Computed values

When In$_2$HfO$_5$ (Cmcm, orthorhombic) is calculated with PET-OMAD-S (machine-learned potential), the G$_{VRH}$ is 50.89 GPa, the Hill-averaged Young's modulus is 137.7 GPa, the ν$_H$ is 0.353, the polycrystalline longitudinal sound velocity is 5.608 km/s, the polycrystalline transverse sound velocity is 2.673 km/s and the θ$_D$ from elastic constants is 369.4 K. When ZrNi$_2$Cu$_3$ (P6/mmm, hexagonal) is calculated with PET-OMat-S (machine-learned potential), the G$_{VRH}$ is 62.31 GPa, the Hill-averaged Young's modulus is 164.0 GPa, the C$_{11}$ is 239.5 GPa, the C$_{12}$ is 114.1 GPa, the C$_{13}$ is 97.12 GPa and the C$_{33}$ is 243.1 GPa. We ran LDA on ordered Sn$_{0.1}$Ge$_{0.3}$Si$_{0.6}$ (I$\bar{4}$m2, tetragonal) and found that its G$_{VRH}$ is 57.99 GPa, its Hill-averaged Young's modulus is 141.2 GPa, its C$_{11}$ is 169.0 GPa, its C$_{12}$ is 26.82 GPa and its C$_{13}$ is 54.11 GPa. When Sr3AsIBr2 (P4/mmm) is calculated with PET-MAD-S 1.6 (machine-learned potential), the G$_{VRH}$ is 22.11 GPa, the Hill-averaged Young's modulus is 53.88 GPa, the C$_{11}$ is 74.17 GPa, the C$_{12}$ is 8.15 GPa, the C$_{13}$ is 10.28 GPa and the C$_{33}$ is 81.83 GPa.